Simulation summary

| Formula | Space group | Case | Method | Substitution energy [eV] |
|---|---|---|---|---|
| InGa2PAs2 | P3m1 | Zn substituting for In, 1 in 4 | GGA-PBE | 0.06 |